{"compound": "anti-Ruddlesden-Popper Sr4Sb2O", "space_group": "I4/mmm", "method": "r²SCAN+rVV10 shifted to the HSE06 gap", "static refractive index n(0)": 2.69, "optical dielectric constant": 7.24, "refractive index at 589 nm": 3.14, "Δn(λ → ∞)": 0.081, "birefringence Δn at 589 nm": 0.103, "direct-transition absorption onset at α = 1 × 10⁴ cm⁻¹ [eV]": 1.70}